Within r²SCAN, the (0 0 1) TiMo$_{2}$Au surface [P4/nmm] (remark: on (001), next to Au) is found to have a barrier to splitting gaseous H2O in r2SCAN of 0.97 eV, a barrier to splitting adsorbed H2O in r2SCAN of 1.28 eV, a transition-state energy for splitting H2O in r2SCAN of 0.97 eV and an energy of H2O's fragments side by side in r2SCAN of 0.38 eV. Ca$_{3}$FeO$_{4}$ [Cm] was studied in r²SCAN, where its formation energy equals -2.68 eV per atom. Within r2SCAN+rVV10, GdIn$_{15}$Ge$_{8}$Te$_{48}$ [P1] is found to have a bulk modulus of 26 GPa. Within r2SCAN+rVV10, CsSe$_{4}$S$_{5}$ [P-1] is found to have a density of 3.50 g/cm³, an energy above competing phases of 46 meV/atom and a cohesive energy of 2.93 eV/atom. Ag$_{3}$Ru$_{2}$Sb(SO$_{4}$)$_{6}$ [C2] was studied in r2SCAN+U, where its largest atomic moment equals 0.67 μB, its magnetisation equals 0.00 T and its lead of parallel spins over the best other order equals -3 meV per magnetic atom. Within HSE06, WSb$_{2}$O$_{8}$ [Cmcm] is found to have a computed band gap of 2.38 eV. Within r²SCAN, Li2Mg2Hf3N6 [R-3m] is found to have a volume of 10.7 Å³ per atom. Within r²SCAN, ordered Ba$_{0.5}$Ca$_{0.5}$Th$_{5}$P$_{6}$ [P6$_{3}$/mmc] is found to have a formation energy of -1.69 eV per atom.